DFT results

Formula, Symmetry, Case, Method, Remark, Result
β-Ga2O3, C2/m, "Al on Ga's site next to a vacancy of O, on the Ga site with 6 O neighbours at a mean 2.00 Å and the O site with 4 Ga neighbours at a mean 2.01 Å, net spin 0 μB at charge +2 and 1 μB at charge +1, in a metastable form at charge +1", HSE, "one charge is never the lowest (negative U); it has rearranged away from the named sites; the pair isn't bound at some charges; the host also self-traps holes; from an extrapolated curve; such barriers missed their lab check, and real ones can be far lower", hole capture barrier from Marcus theory (initial charge state +1) 2.24 eV
rutile (titanium(IV) oxide), -, "Co substituting for Ti (Co_Ti), N↑ − N↓ equivalent to 2 μB at q = +1 and 1 μB at q = 0", DD-r²SCAN, "one charge is never the lowest (negative U); the same atoms are lower as another defect; depends on the cell's size; from an extrapolated curve; such barriers missed their lab check, and real ones can be far lower", Marcus barrier height for electron trapping at the defect with charge +1 0.77 eV
InGaZnO4, P2/m, "Li on Zn's site next to Li on Zn's site, with its cations ordered, net spin 1 μB at charge -1 and 0 μB at charge -2", HSE, "the pair isn't bound at some charges; from an extrapolated curve; such barriers missed their lab check, and real ones can be far lower", "Marcus barrier height for electron trapping at the defect with charge -1 0.01 eV; classical activation energy for hole capture at charge -2, from the CC diagram 0.00 eV; hole capture barrier from Marcus theory (initial charge state -2) 0.01 eV"
wurtzite zinc monoxide, -, "Cu substituting for Zn paired with a Zn vacancy (Cu_Zn–V_Zn), N↑ − N↓ equivalent to 4 μB at q = +1 and 3 μB at q = 0", HISS, "the spin is unsure; such barriers missed their lab check, and real ones can be far lower", "Marcus barrier height for electron trapping at the defect with charge +1 0.63 eV; classical activation energy for hole capture at charge 0, from the CC diagram 0.00 eV; hole capture barrier from Marcus theory (initial charge state 0) 0.00 eV"
cubic gallium monoarsenide, -, "interstitial As (As_i), spin state with total moment 0 μB for defect charge +1 and 1 μB for defect charge 0, metastable form of the defect at charge +1", DD-r²SCAN, "such barriers missed their lab check, and real ones can be far lower", "Marcus barrier height for electron trapping at the defect with charge +1 1.06 eV; classical activation energy for hole capture at charge 0, from the CC diagram 0.02 eV; hole capture barrier from Marcus theory (initial charge state 0) 0.02 eV"
h-boron nitride, "P63/mmc, hexagonal", "C substituting for B (C_B), N↑ − N↓ equivalent to 0 μB at q = +1 and 1 μB at q = 0", HISS, "other motions may carry the capture; such barriers missed their lab check, and real ones can be far lower", Marcus barrier height for electron trapping at the defect with charge +1 1.01 eV
zinc blende gallium monophosphide, -, "P vacancy (V_P), N↑ − N↓ equivalent to 1 μB at q = +2 and 0 μB at q = +1", r²SCAN, "one charge is never the lowest (negative U); one charge would lose its carrier to a band; from an extrapolated curve; such barriers missed their lab check, and real ones can be far lower", hole capture barrier from Marcus theory (initial charge state +1) 0.23 eV
zinc blende indium monophosphide, -, "As substituting for In (As_In), N↑ − N↓ equivalent to 0 μB at q = +2 and 1 μB at q = +1", HISS, "such barriers missed their lab check, and real ones can be far lower", "Marcus barrier height for electron trapping at the defect with charge +2 0.28 eV; classical activation energy for hole capture at charge +1, from the CC diagram 0.30 eV; hole capture barrier from Marcus theory (initial charge state +1) 0.25 eV"